First-principles data

[PBEsol+DMFT] CoCu2 (P-62m, no. 189): maximum long-time d-shell magnetic moment in the paramagnetic phase = 1.185 μ_B, largest instantaneous d-shell magnetic moment = 1.669 μ_B, quasiparticle mass enhancement factor m*/mb = 3.130